Calculated properties

- triclinic Ge3 Hf1 O8 (No. 2), P-1 ordered phase, 46% dissimilar pairs: optPBE-vdW (remark: doubtful: it includes the strain energy of another functional's geometry) energy relative to the P2 order -0.992 meV/atom